According to RPBE, W in Im-3m (under a constant hydrostatic pressure of 8 GPa, in tension along [111], other stresses relaxed, stress and strain counted from the hydrostatic state) has a true stress at 1% tensile strain of 3.79 GPa, a true stress at 2.5% tensile strain of 8.84 GPa, a true stress at 5% tensile strain of 16.0 GPa, a true stress at 7.5% tensile strain of 22.0 GPa, a true stress at 10% tensile strain of 26.3 GPa and a true stress at 12.5% tensile strain of 30.3 GPa.
According to PBEsol, cubic C in No. 227 (under a constant hydrostatic pressure of 4 GPa, in tension along [111], other stresses relaxed, stress and strain counted from the hydrostatic state) has a true stress at 13.4% tensile strain of 93.0 GPa and a true stress at 15% tensile strain of 91.2 GPa.
At the RPBE level, AlN in P63mc (wurtzite structure, in uniaxial strain normal to (11-20), lateral lattice held) shows a true stress at 1.2% tensile strain of 4.25 GPa, a true stress at 3% tensile strain of 10.1 GPa, a true stress at 6% tensile strain of 18.8 GPa, a true stress at 9% tensile strain of 26.2 GPa, a true stress at 12% tensile strain of 32.1 GPa and a true stress at 15% tensile strain of 36.8 GPa.
According to r²SCAN, trigonal SiO₂ in No. 152 (α-quartz structure, in uniaxial strain normal to (11-20), lateral lattice held) has a true stress at 34.5% tensile strain of 25.4 GPa and a true stress at 36% tensile strain of 19.4 GPa.
At the PBEsol level, cubic Al in No. 225 (in uniaxial strain normal to (100), lateral lattice held) (remark: past the first instability in r2SCAN) shows a true stress at 42% tensile strain of 12.9 GPa.
At the r²SCAN level, cubic NiAl in No. 221 (in tension along [110], other stresses relaxed) (remark: past the first instability in r2SCAN) shows a true stress at 10% tensile strain of 19.7 GPa, a true stress at 12.5% tensile strain of 22.9 GPa, a true stress at 15% tensile strain of 25.4 GPa, a true stress at 17.5% tensile strain of 27.1 GPa, a true stress at 20% tensile strain of 28.1 GPa and a true stress at 22.5% tensile strain of 28.3 GPa.
At the PBEsol level, an ordered alloy with Zn on 1 of 16 Si sites in Si in No. 227 (neutral Si15Zn cell of symmetry F-43m, in tension along [111], other stresses relaxed) shows a true stress at 1% tensile strain of 1.21 GPa, a true stress at 2.5% tensile strain of 2.75 GPa, a true stress at 5% tensile strain of 5.37 GPa, a true stress at 7.5% tensile strain of 8.52 GPa, a true stress at 10% tensile strain of 11.8 GPa and a true stress at 12.5% tensile strain of 14.8 GPa.
At the PBEsol level, cubic Mo in No. 229 (in tension along [111], other stresses relaxed) shows a true stress at 15% tensile strain of 25.9 GPa, a true stress at 17.5% tensile strain of 28.5 GPa and a true stress at 20% tensile strain of 30.7 GPa.